First-principles data

HSE12s gives an ultrathin sheet of PdSnS₄ (space group P2/m) (1-layer) a computed bandgap of 1.72 eV. TASK predicts that SrMgZn (space group P31m) has an electronic density of states near the Fermi level (within about 0.4 eV) of 0.699 states/eV per atom. SCAN+rVV10 gives the (001) surface plane of GaP (space group P4₂/mnm) (3.8 Å thick) an E_vac − E_VBM of 6.10 eV. Experimentally, GaP (F-43m) has an ionisation energy of 5.86 eV. r2SCAN+SOC gives Sn replacing Mg (SnMg) in MgYPd₂ (space group P4/mmm) (site fraction 1/8) (remark: doubtful: it includes the strain energy of another functional's geometry) a substitutional energy of 0.19 eV. r2SCAN+rVV10 predicts that Hf₂ZrSnS₈ (space group C2/m) (remark: doubtful: the gap is so narrow that the bands may be inverted) has a m_e* of 0.21 m₀. HSE06 gives La₂Zn₂SiGe (space group C2/m) a formation energy per atom of -0.75 eV atom⁻¹. HSE06+D3 predicts that W₂MoSe₃STe₂ (space group Cm) has a mixing enthalpy with respect to Cm W₂MoS₄Te₂ and Cm W₂MoSe₄Te₂ of 0.546 meV atom⁻¹. HSE12 predicts that the (0001) surface plane of Ru₄Rh₃ (space group P6₃/m) (6.4 Å thick) (remark: doubtful: it includes the strain energy of another functional's geometry) has a surface energy γ of 2.78 J/m^2. GGA-PBEsol gives a (111)-oriented film of YbIn₃ (about 8 Å thick, with lead in place of the outermost indium) a mean nearest-neighbour (NN) spacing of 3.210 Å, a thickness between the outermost atoms of 5.566 Å and a first-neighbor distance from a substitutional site to the film's host atoms of 3.223 Å. MACE-MPA-0 (machine-learned potential) predicts that Cd substituting for Au in Ba2Au (space group P-3m1) (1 in 9) has a substitutional energy of 1.35 eV. r²SCAN gives YScSe₂ (space group P4/mmm) an electronic density of states near the Fermi level (within about 0.4 eV) of 0.601 states/eV per atom. r²SCAN gives CaInVF₆ (space group P312) (remark: doubtful) a computed maximum gap around the Fermi energy of 1.140 eV.